{"formula": "Ge5SSe2Te2", "sg": "R-3m, rhombohedral", "xc": "PET-OMat-S (machine-learned potential)", "lowest optical phonon at the zone centre (negative if imaginary) [cm⁻¹]": -117.1}
{"formula": "Zn2HgAsI3", "sg": "Pm, monoclinic", "case": "+1.6% equibiaxial strain in (010)", "xc": "HSE06", "volume [Å³/atom]": 37}
{"formula": "La2PdZn2", "sg": "C2/m, monoclinic", "xc": "HISS", "density of states within about 0.4 eV of the Fermi level [states/eV per atom]": 0.519}
{"formula": "Hf4InPtN2", "sg": "P-6m2, hexagonal", "xc": "PBEsol", "bulk modulus [GPa]": 179}
{"formula": "Hf3Al2B4", "sg": "R32, rhombohedral", "case": "-1.6% axial strain in the [1-100] direction", "xc": "BEEF-vdW", "volume [Å³/atom]": 12}
{"formula": "La2InGa3Al4", "sg": "Amm2, orthorhombic", "case": "+0.8% axial strain in the [001] direction", "xc": "r2SCAN", "lowest optical phonon at the zone centre (negative if imaginary) [cm⁻¹]": 73.51}
{"formula": "Cd5HgZn2S8", "sg": "P3m1, trigonal", "xc": "PET-OMAD-S (machine-learned potential)", "shear modulus (Hill average) [GPa]": 18.54, "Young's modulus (Hill average) [GPa]": 50.61, "elastic constant C11 [GPa]": 84.78, "elastic constant C12 [GPa]": 50.75, "elastic constant C13 [GPa]": 45.90, "elastic constant C33 [GPa]": 109.1}
{"formula": "MnHfBr6", "sg": "R-3, rhombohedral", "xc": "r2SCAN+rVV10", "largest spin moment on one atom [μB]": 4.587}